{"formula": "bare a-HfO2", "case": "reaction Mo(CO)6 → Mo(CO)5* + CO, cell footprint 1.19 nm², gas pressure set to 10 Pa", "xc": "transition-state theory on HSE06-D3(BJ)//r2SCAN+rVV10", "remark": "not checked against measurements; one patch of a glass that a learned potential made", "Arrhenius-form activation energy for release of the gaseous product from the surface at 250 °C [eV]": 0.20, "250 °C desorption rate constant of the gaseous product, as log10(k/s⁻¹)": 12.5}
{"formula": "amorphous MoO3 with 4.1 OH per nm² (a model of molybdenum's native oxide)", "case": "reaction Ru(EtCp)2 → C14H17Ru* + H* (by C-H scission, and then H2O leaves to the gas; Ru(EtCp)2 = bis(ethylcyclopentadienyl)ruthenium) at a full inhibitor layer of 3-hexyne (bound by hexyne + H* → C6H11*; 2.7 per nm²), less one molecule per cell,, 1.46 nm² cell, gas at 10 Pa", "xc": "transition-state theory on rev-vdW-DF2//r2SCAN+rVV10", "remark": "not checked against measurements; one patch of a glass that a learned potential made; with estimated vibrations", "Arrhenius-form activation energy for release of the gaseous product from the surface at 250 °C [eV]": 0.69, "250 °C desorption rate constant of the gaseous product, as log10(k/s⁻¹)": 6.0}
{"formula": "clean Cu(111) surface", "case": "reaction [C6H6N]* + HfCp2Me2 → Me* + [C6H6N]Hf(C5H5)2Me (HfCp2Me2 = bis(cyclopentadienyl)dimethylhafnium) at a full inhibitor layer of aniline (bound by aniline → C6H6N* + ½ H2; 5.4 per nm²), less one molecule per cell,, cell footprint 1.48 nm², gas pressure set to 10 Pa", "xc": "transition-state theory on rev-vdW-DF2//r2SCAN+rVV10", "remark": "not checked against measurements; a surface atom is drawn up, over an unknown barrier; with estimated vibrations", "Arrhenius-form activation energy for release of the gaseous product from the surface at 250 °C [eV]": 1.07, "250 °C desorption rate constant of the gaseous product, as log10(k/s⁻¹)": 8.6}
{"formula": "amorphous SiO2 with 4.1 OH per nm²", "case": "reaction O-H* + Ru(acac)2(CO)2 → O-Ru(acac)(CO)2* + Hacac (Ru(acac)2(CO)2 = bis(acetylacetonato)dicarbonylruthenium) at a full inhibitor layer of bis(dimethylamino)dimethylsilane (bound by SiMe2(NMe2)2 + H* → SiC4H12N* + C2H7N; 2.1 per nm²), 1.45 nm² cell, gas at 10 Pa", "xc": "transition-state theory on r2SCAN+rVV10", "remark": "not checked against measurements; one patch of a glass that a learned potential made; the slab has a lower form; with estimated vibrations", "Arrhenius-form activation energy for release of the gaseous product from the surface at 250 °C [eV]": 1.08, "base-10 logarithm of the Arrhenius A factor for release of the gaseous product from the surface, in s⁻¹, at 250 °C": 18.9, "250 °C desorption rate constant of the gaseous product, as log10(k/s⁻¹)": 8.5}
{"formula": "Si(100)-(2×1) surface with one OH and one H per dimer and all OH groups aligned on one side of the row", "case": "reaction O-H* + Hf(MeCp)2Me(OMe) → O-Hf(MeCp)2Me* + MeOH (Hf(MeCp)2Me(OMe) = methoxo(methyl)bis(methylcyclopentadienyl)hafnium), cell footprint 1.18 nm², gas pressure set to 10 Pa", "xc": "transition-state theory on HSE06-D3(BJ)//r2SCAN+rVV10", "remark": "not checked against measurements", "Arrhenius-form activation energy for release of the gaseous product from the surface at 250 °C [eV]": 0.57, "250 °C desorption rate constant of the gaseous product, as log10(k/s⁻¹)": 11.6}
{"formula": "clean Ru(0001) surface", "case": "reaction [C4H10O3P]H* + HfCl4 → [C4H10O3P]HfCl3* + HCl at a full inhibitor layer of butylphosphonic acid (bound by BuPO3H2 → PC4H10O3* + ½ H2; 5.7 per nm²), less one molecule per cell,, cell footprint 1.57 nm², gas pressure set to 10 Pa", "xc": "transition-state theory on r2SCAN+rVV10", "remark": "not checked against measurements; the reference layer relaxed to a lower form; with estimated vibrations", "Arrhenius-form activation energy for release of the gaseous product from the surface at 250 °C [eV]": 0.35, "base-10 logarithm of the Arrhenius A factor for release of the gaseous product from the surface, in s⁻¹, at 250 °C": 15.6, "250 °C desorption rate constant of the gaseous product, as log10(k/s⁻¹)": 12.2}
{"formula": "amorphous Si3N4 with 4.3 NH2 and 4.3 NH per 100 Å² of surface", "case": "reaction N-H* + Mn(EtCp)2 → N-Mn(EtCp)* + EtCpH (Mn(EtCp)2 = bis(ethylcyclopentadienyl)manganese), cell footprint 1.16 nm², gas pressure set to 10 Pa", "xc": "transition-state theory on HSE06-D3(BJ)//r2SCAN+rVV10", "remark": "not checked against measurements; includes a change of spin, on which the methods differ by about 1 eV; its edge-sharing tetrahedra may be unusually reactive; one patch of a glass that a learned potential made; the slab has a lower form", "Arrhenius-form activation energy for release of the gaseous product from the surface at 250 °C [eV]": 0.80}
{"formula": "bare (100) face of TiN", "case": "reaction [C8H17O3P]H* + MoCl5 → [C8H17O3P]MoCl4* + HCl at a full inhibitor layer of octylphosphonic acid (bound by OctPO3H2 → PC8H18O3* + ½ H2; 5.0 per nm²), cell footprint 1.78 nm², gas pressure set to 10 Pa", "xc": "transition-state theory on optB88-vdW//r2SCAN+rVV10", "remark": "not checked against measurements; with estimated vibrations", "Arrhenius-form activation energy for release of the gaseous product from the surface at 400 °C [eV]": 0.65, "400 °C desorption rate constant of the gaseous product, as log10(k/s⁻¹)": 11.8}
{"formula": "amorphous Ta2O5 with 4.7 OH per nm², carrying the product of Ru(chd)(CO)3 → Ru(chd)(CO)2* + CO", "case": "reaction Ru(chd)(CO)2* + H2 → Ru(chd)(CO)2(H2) (which leaves the surface), 1.27 nm² cell, gas at 10 Pa", "xc": "transition-state theory on r2SCAN+rVV10", "remark": "not checked against measurements; one patch of a glass that a learned potential made; the precursor's own reaction is doubtful; the slab has a lower form", "Arrhenius-form activation energy for release of the gaseous product from the surface at 250 °C [eV]": 0.87, "base-10 logarithm of the Arrhenius A factor for release of the gaseous product from the surface, in s⁻¹, at 250 °C": 17.9, "250 °C desorption rate constant of the gaseous product, as log10(k/s⁻¹)": 9.5}
{"formula": "hydroxylated monoclinic ZrO2(-111), with 4.5 bridging OH per nm², carrying the product of O-H* + MoCp2H2 → O-MoH2(C5H5)* + CpH", "case": "reaction MoH2(C5H5)* + H2 → MoH3* + CpH, cell footprint 1.33 nm², gas pressure set to 10 Pa", "xc": "transition-state theory on r2SCAN+rVV10", "remark": "not checked against measurements", "Arrhenius-form activation energy for release of the gaseous product from the surface at 250 °C [eV]": 1.49, "base-10 logarithm of the Arrhenius A factor for release of the gaseous product from the surface, in s⁻¹, at 250 °C": 18.1, "250 °C desorption rate constant of the gaseous product, as log10(k/s⁻¹)": 3.8}
{"formula": "amorphous WO3, OH coverage 4.1 nm⁻² (native WOx model)", "case": "reaction O-H* + MoCl5 → O-MoCl4* + HCl at a full inhibitor layer of trimethoxy(propyl)silane (bound by Si(nPr)(OMe)3 + H* → SiC5H13O2* + CH4O; 2.0 per nm²), cell footprint 1.46 nm², gas pressure set to 10 Pa", "xc": "transition-state theory on rev-vdW-DF2//r2SCAN+rVV10", "remark": "not checked against measurements; a surface atom is drawn up, over an unknown barrier; one patch of a glass that a learned potential made; with estimated vibrations", "Arrhenius-form activation energy for release of the gaseous product from the surface at 400 °C [eV]": 0.59, "400 °C desorption rate constant of the gaseous product, as log10(k/s⁻¹)": 10.3}
{"formula": "clean W(110) surface", "case": "reaction C11H26NSi* + H2O → C11H27NOSi + H* at a full inhibitor layer of (dimethylamino)dimethyl(octyl)silane (bound by SiMe2(nOct)(NMe2) → SiC11H26N* + CH3*; 1.3 per nm²), cell footprint 1.48 nm², gas pressure set to 10 Pa", "xc": "transition-state theory on optB88-vdW//r2SCAN+rVV10", "remark": "r2SCAN+rVV10 missed its lab check on layers' densities and losses; the reference surface relaxed to a lower form", "Arrhenius-form activation energy for release of the gaseous product from the surface at 250 °C [eV]": 2.10, "250 °C desorption rate constant of the gaseous product, as log10(k/s⁻¹)": 1.5}